First-principles data

Formula & Case & Method & Remark & Enthalpy at 298 K relative to the separated reactants [kJ/mol] \\
\hline
reactant complex of the gas-phase abstraction Ir(Me-amd)(CO)2 + CH3 → Ir(CH3NC(CH2)NCH3)(CO)2 + CH4 & doublet; Me-amd: N,N'-dimethylacetamidinate & PBE0-D3(BJ)//ωB97X-D3(BJ) & not checked against measurements & -7.2 \\
the reactant complex of the gas-phase ligand exchange Hf(N(CH3)2)4 + Al(CH3)2Cl → Hf(N(CH3)2)3Cl + Al(N(CH3)2)(CH3)2 & singlet & PW6B95-D3(BJ)//ωB97X-D3(BJ) & not checked against measurements & -137.5 \\
the reactant complex of the gas-phase insertion SiH2I2 + GeH2 → GeH2ISiH2I & singlet & PW6B95-D3(BJ)//ωB97X-D3(BJ) & not checked against measurements & -54.0 \\
pre-reaction complex of the gas-phase protolysis MoO(OH)Cl₃ + H₂O → MoO(OH)₂Cl₂ + HCl & singlet state & ωB97M-V//ωB97X-D3(BJ) & not checked against measurements & -64.8 \\
reactant adduct in the vapor-phase ligand-exchange step InHF₂ + BH₃ → InH₂F + BH₂F & singlet state & PBE0-D3(BJ)//ωB97X-D3(BJ) & not checked against measurements & -101.3 \\
pre-reaction complex of the gas-phase oxidative addition IrH(PF₃)₃ + N₂H₄ → IrH(NH₂)₂(PF₃)₃ & singlet state & ωB97M-V//ωB97X-D3(BJ) & not checked against measurements; strong spin-orbit coupling is left out & -91.3 \\
reactant complex of the gas-phase protolysis MoHCp(CO)3 + HCOOH → MoH(HCOO)(CO)3 + CpH & singlet state & PW6B95-D3(BJ)//ωB97X-D3(BJ) & not checked against measurements & -19.3 \\
complex of MoH₃(O)Cl with AlH₂Cl formed when MoH₂(O)Cl₂ and AlH₃ exchange ligands in the gas phase & singlet state & r²SCAN-D4//ωB97X-D3(BJ) (ωB97X-V for some structures) & not checked against measurements & -215.4 \\
the reactant complex of the gas-phase protolysis Rh(C2H4)2Cp + CH3C(O)OH → Rh(CH3C(O)O)(C2H4)2 + CpH & singlet & ωB97M-V//ωB97X-D3(BJ) & not checked against measurements & -35.5 \\
pre-reaction complex of the gas-phase protolysis Si(OCH₃)₃(OH) + H₂O → Si(OCH₃)₂(OH)₂ + CH₃OH & singlet state & PBE0-D3(BJ)//ωB97X-D3(BJ) & not checked against measurements & -32.0 \\
pre-reaction complex of the gas-phase protolysis Ta(OH)F₄ + H₂O → Ta(OH)₂F₃ + HF & singlet state & PBE0-D3(BJ)//ωB97X-D3(BJ) & not checked against measurements & -78.4 \\
reactant complex of the gas-phase abstraction ScCp2Cl + GeH3 → ScCp2 + GeH3Cl & multiplicity = 2 & r²SCAN-D4//ωB97X-D3(BJ) & not checked against measurements & -38.1 \\
an intermediate of the gas-phase insertion RuCl2(CO)3 + SiCl2 → Ru(SiCl3)Cl(CO)3 & singlet, with both the old and the new bonds & PW6B95-D3(BJ)//ωB97X-D3(BJ) & not checked against measurements & -233.7 \\
an intermediate of the gas-phase ligand exchange Mo(CH2CHCH2)Cp(CO)2 + TiCl4 → MoCpCl(CO)2 + Ti(CH2CHCH2)Cl3 & singlet, with both the old and the new bonds & ωB97M-V//ωB97X-D3(BJ) & not checked against measurements & 62.5 \\
reactant complex of the gas-phase abstraction Si(CH3)3(N(CH3)2) + O → Si(CH3)3(N(CH2)(CH3)) + OH & on the triplet surface & ωB97M-V//ωB97X-D3(BJ) & not checked against measurements & -33.4 \\
reactant adduct in the vapor-phase ligand-exchange step NbH₂Cl₃ + BH₃ → NbH₃Cl₂ + BH₂Cl & singlet state & ωB97M-V//ωB97X-D3(BJ) & not checked against measurements & -155.0 \\
reactant complex of the gas-phase abstraction Ti(CH3)2Cp2 + Cl → Ti(CH2)(CH3)Cp2 + HCl & multiplicity = 2 & r²SCAN-D4//ωB97X-D3(BJ) & not checked against measurements & -88.7 \\
product complex of the gas-phase abstraction Al(N(CH3)2)3 + NH2 → Al(CH3NCH2)(N(CH3)2)2 + NH3 & multiplicity = 2 & r²SCAN-D4//ωB97X-D3(BJ) & not checked against measurements & -172.0 \\
reactant complex of the gas-phase oxidative addition Cu(acac) + Si2H6 → Cu(SiH3)2(acac) & singlet; acac: acetylacetonate & PBE0-D3(BJ)//ωB97X-D3(BJ) & not checked against measurements & -94.0 \\
post-reaction complex for the gas-phase silyl transfer RhCl₃ + Si₂Cl₆ → Rh(SiCl₃)Cl₂ + SiCl₄ & singlet state & ωB97M-V//ωB97X-D3(BJ) & not checked against measurements; a ground state's spin is unsure & -265.7 \\
reactant complex of the gas-phase abstraction Pt(MeCp)(CH3)3 + Br → Pt(MeCp)(CH2)(CH3)2 + HBr & multiplicity = 2 & ωB97M-V//ωB97X-D3(BJ) & not checked against measurements & -65.1 \\
the reactant complex of the gas-phase ligand exchange ScBr3 + SiCl(CH3)3 → ScBr2Cl + SiBr(CH3)3 & singlet & ωB97M-V//ωB97X-D3(BJ) & not checked against measurements & -97.5 \\
product complex (PC) for Ir(NH₂)F₅ + NH₃ → Ir(NH₂)₂F₄ + HF (protolysis, gas phase) & quartet PES & ωB97M-V//ωB97X-D3(BJ) & not checked against measurements; strong spin-orbit coupling is left out & -124.4 \\
reactant complex of the gas-phase abstraction Sc(Me-amd)Cp2 + CH3 → Sc(CH3NC(CH2)NCH3)Cp2 + CH4 & doublet; Me-amd: N,N'-dimethylacetamidinate & PBE0-D3(BJ)//ωB97X-D3(BJ) & not checked against measurements & -6.0 \\